DFT results

DFT (r2SCAN) run on SrCaMg2In4 in R-3m finished: spectral extent of optical hyperbolicity = 0.00 eV, mean ε2 over 800–2500 nm (interband only, no Drude term) = 40
r²SCAN+U run on RuNiBa2O6 in R-3m finished: saturation magnetization = 0.35 T, spin polarization at E_F = 100 %
r²SCAN+U run on magnetoplumbite-type Cr9Ga3SrO19 finished: shortest Ga–O distance = 1.83 angstrom, shortest Cr–O distance = 1.91 angstrom, shortest Sr–O distance = 2.76 angstrom
r²SCAN+rVV10 run on C10H8I2N2O2Pb in C2/c finished: elastic modulus c11 = 27.1 GPa, elastic modulus c12 = 7.0 GPa, elastic modulus c13 = 12.5 GPa, elastic modulus c22 = 19.0 GPa, elastic modulus c23 = 7.6 GPa, elastic modulus c33 = 25.0 GPa
r²SCAN+rVV10 run on Rb2AmCl5 in Pnma finished: absolute local spin moment on Am including SOC = 5.57 μ_B, total spin magnetization with SOC = 5.83 μB per formula unit
DFT (r2SCAN) run on Au4SiBi in Cmcm finished: lightness (L*) = 84, CIELAB a* = 0.00, CIELAB b* = 3, C* = 3
r²SCAN+U run on Cr2MgO6 in Amm2 finished: Pugh ratio (K/G) = 3.13, longitudinal sound velocity = 5.80 km/s, shear sound velocity = 2.75 km/s, average acoustic velocity = 3.09 km/s, characteristic Debye temperature Θ = 377 K, minimum lattice thermal conductivity = 1.1 W m⁻¹ K⁻¹
r²SCAN+rVV10 run on C26H32N2O8 in P-1 finished: shortest H–O distance = 1.01 angstrom, shortest C–H distance = 1.08 angstrom, shortest C–O distance = 1.22 angstrom, shortest C–N distance = 1.33 angstrom
DFT (r2SCAN) run on RuFeYP2 in I-4m2 finished: Y 4d PDOS at E_F (states/eV/Y atom) = 0.42, Fe 3d PDOS at E_F (states/eV/Fe atom) = 0.81, Ru 4d PDOS at E_F (states/eV/Ru atom) = 0.39, P 3p PDOS at E_F (states/eV/P atom) = 0.12
r²SCAN+rVV10 run on C28H22N2Nd2O18 in P-1 finished: mean Bader atomic volume of nitrogen = 11.8 Å^3, mean Bader atomic volume of hydrogen = 4.5 Å^3, mean Bader atomic volume of neodymium = 15.6 Å^3, mean Bader atomic volume of carbon = 9.2 Å^3, mean Bader atomic volume of oxygen = 15.7 Å^3
DFT (r2SCAN) run on Ag2CaSr2 in P4/mbm finished: ratio of absorption cross-section to particle volume for a small sphere suspended in water at wavelengths of 400 to 700 nm = 49 μm²/μm³, ratio of absorption cross-section to particle volume for a small sphere suspended in water at wavelengths of 700 to 1350 nm = 5.1 μm²/μm³
DFT (r2SCAN) run on Zr5Au4Al in P4/mmm finished: formation energy = -0.5 eV per atom
DFT (r2SCAN) run on Mg14NiSn in P-6m2 finished: mean atomic volume = 21 Å^3/atom
DFT (r2SCAN) run on MnNi2Te3 in C2/m finished: calculated energy band gap = 0.0 eV
DFT (r2SCAN) run on GaCuBa in P2_13 finished: real part of the dielectric function at 633 nm = -3.1, optical dielectric constant (imaginary part, 633 nm) = 19
DFT (r2SCAN) run on PuBaF6 in Fm-3m finished: net magnetic moment μ = 0.5 Bohr magnetons per atom